Calculated properties

| compound | symmetry | theory | longitudinal wave speed c_L in a polycrystal [km/s] | speed of sound (shear waves, polycrystal) [km/s] | Debye temperature (elastic) [K] | experiment |
|---|---|---|---|---|---|---|
| ordered Ba₀.₇₅Sr₀.₂₅F₂ | Pm3̄m | PBEsol | 4.559 | 2.375 | 299.8 | - |
| In10Sb3PAs6 | P1 | PET-MAD-S 1.6 (machine-learned potential) | 3.888 | 2.067 | 221.5 | - |
| C | Fd-3m | MACE-MPA-0 (machine-learned potential) | 16.02 | 10.73 | 1951 | longitudinal speed of sound 18000 m/s (diamond), transverse speed of sound 12300 m/s (diamond), Debye temperature 1860 K (diamond) |
| Ag₂Li₂SO | Immm | PBE | 3.656 | 1.471 | 190.4 | - |